First-principles data

- GaNiRhMn (110) surface (#216), film 4.2 angstroms in thickness: r2SCAN meta-GGA total magnetic moment per atom 1.2 μB per atom
- Co3Mn3Si2 (#160): HSE06 hybrid DFT total magnetic moment per atom 1.8 μB per atom